Simulation summary

Q: What does DFT-r2SCAN give for osmium iridium boride (OsIrB₂) in P-6m2?
A: The net magnetic moment μ is 0.00 μB per atom.

Task: estimate the DFT-r2SCAN result for Pb₂SbTe in R-3m.
Answer: width of the hyperbolic energy window 0.00 eV, CIELAB chroma 5, color coordinate L* 87, CIELAB a* -3, b* component in CIE L*a*b* color space -4 and lowest plasma energy ħω_p over all polarisations 5.40 eV